{"formula": "trigonal Ga6N3PAs2", "sg": "P31m", "xc": "PET-OMAD-S (machine-learned potential)", "formation energy [eV per atom]": -0.15}